First-principles data

cubic NiAl (space group Pm3̄m), crystal surface cut parallel to the (3 3 1̄) plane, unreconstructed, vicinal to (110), second most stable step-edge termination (PBEsol, mid-range chemical potentials), lowest-coordinated atom 7-fold Ni, deficit of 0.5 Al atoms per period relative to bulk plus terraces
functional: RPBE on rescaled PBEsol geometries
remark: not checked against measurements
WF: 4.51 eV

CH₃CH(CH₃)NCHCO* dissociation into CH₃CH(CH₃)NCH* and CO* on Ni(111)
functional: RPBE//rev-vdW-DF2
remark: not checked against measurements
reaction energy with each species adsorbed separately: -1.04 eV

orthorhombic NiSi (space group Pnma), copper incorporated on the silicon sublattice
functional: RPBE + defect scattering theory
remark: not checked against measurements
direction-averaged residual resistivity per atomic percent in the dilute limit: 6.06 μΩ cm per at.%

gaseous ZrCl(OH), name: chloro(hydroxo)zirconium
functional: ωB97X-D3(BJ)
remark: a ground state's spin is unsure
ZPE: 0.370 eV